Calculated properties

With RPBE on r²SCAN+rVV10 geometries, we obtain for Ta adatom on freestanding pristine 1H-MoS₂ monolayer, biaxially stretched by 2% (remark: not checked against measurements; a lower state that displaces an atom of the sheet isn't counted) a barrier to pass through the sheet from its deepest site of 1.86 eV. Calculations on Ta adatom on free-standing 1H-MoSe₂ monolayer with a MoSe_3 vacancy cut from the upper face, one Mo removed with three of its Se neighbours with HSE06+rVV10 on r²SCAN+rVV10 geometries (remark: not checked against measurements; leaving the opening costs more) yield a barrier to pass through the sheet from its deepest site of 1.21 eV. Calculations on one Mo atom on free-standing monolayer 1H-MoS2 with two neighbouring empty S columns with HSE06+rVV10 on r²SCAN+rVV10 geometries (remark: not checked against measurements; leaving the opening costs more) yield a barrier to pass through the sheet from its deepest site of 1.54 eV. Calculations on single Mg atom on freestanding 1H-MoTe₂ monolayer with an Te divacancy formed by removing the top and bottom Te atoms of one column with rev-vdW-DF2 on r²SCAN+rVV10 geometries (remark: not checked against measurements; may not be converged; assumes that the spin changes freely; leaving the opening costs more; at its deepest site the atom has taken the place of one Mo, which it pushed off) yield a barrier to pass through the sheet from its deepest site of 0.70 eV.